Calculated properties

Formula & Symmetry & Method & E_form [eV/atom] \\
\hline
GeSi2N4 & R-3 & r2SCAN meta-GGA & -0.9 \\
GaNiSbS4 & P3m1 & r2SCAN+rVV10 & -0.5 \\